At the TASK level, H-decorated O vacancy near the interface of amorphous Al₂O₃ on amorphous SiO₂ (1.2 Å into the amorphous Al2O3 from interface 2) (remark: one site in one model; a metastable level in HSE06; the passivant doesn't stay bonded at the defect; includes a wider rearrangement of the stack; the same calculation in HSE06 missed its lab check) shows a (+2/+1) charge transition level above the a-Al₂O₃ VBM of 0.59 eV.